Simulation summary

With HSE06 ΔSCF on r²SCAN geometries, we obtain for the O atom (of those within 4 Å) whose 1s level changes most at an O vacancy holding two H (charge 0) in non-crystalline In–Ga–Zn oxide with [In]:[Ga]:[Zn] = 1:1:4 (remark: not checked against measurements; a learned potential made the glass; some sites include a lasting rearrangement of the glass) a mean shift in O 1s core-electron binding energy (ΔCEBE) across 4 sites, measured from the oxygen average in the defect-free film of -0.02 eV, a lowest O 1s core-level shift among 4 sites, relative to the mean O 1s binding energy of the defect-free film of -0.39 eV, an O 1s core-level binding energy shift relative to the O average in the defect-free film (maximum over 4 sites) of 0.47 eV and a 1σ of the O 1s CLS (N = 4 sites) of 0.36 eV.

With r²SCAN ΔSCF, we obtain for the carbon interstitial in monoclinic O2Zr (charge +2, atom: O with 1 C at 1.31 Å and 3 Zr at 2.27 to 2.50 Å, 1.3 Å from the defect) (remark: such values missed their lab check) a ΔEB(O 1s) relative to the same site in the perfect lattice of 3.46 eV, an O 1s XPS chemical shift vs. the mean of all oxygen sites in the defect-free crystal of 3.24 eV, an O 1s initial-state CLS vs. the equivalent site in defect-free bulk of 2.97 eV and a final-state term of the O 1s CLS (referenced to the equivalent site in the defect-free bulk) of 0.49 eV.